Calculated properties

[HSE12s] intermetallic MgSc5Mn3Ni3 (Imm2): density of states N(E) averaged over approximately E_F ± 0.4 eV = 0.337 states/eV per atom, spin polarisation near the Fermi level = 57.34 %, largest atomic spin magnetic moment = 4.483 Bohr magnetons
[PBEsol] intermetallic IrRh5Al8 (P2/m), +0.75% biaxial strain in the (001) plane: density of states N(E) averaged over approximately E_F ± 0.4 eV = 0.430 states/eV per atom, energy difference ΔE with respect to the unstrained lattice = 1.481 meV/atom, average of the two in-plane principal stresses (tension taken as positive) = 2.136 GPa